CrZrTaC$_{3}$ in Imm2, no. 44
functional: DFT (r2SCAN)
calculated energy band gap: 0.0 eV